Calculated properties

InAlSnF6 [Cm], electrons by HSE06 + spin-orbit coupling → highest power factor normalised by the relaxation time at 300 K 9.7 ×10¹⁰ W/(m K² s), highest power factor normalised by the relaxation time at 600 K 29 ×10¹⁰ W/(m K² s), highest power factor normalised by the relaxation time at 900 K 47 ×10¹⁰ W/(m K² s)